Computed values

crystal & symmetry & theory & remark & top zone-centre optical mode [1/cm] \\
\hline
V2W3C2N3 & P-6m2, #187 & MACE-MPA-0 (machine-learned potential) & without LO-TO splitting & 533 \\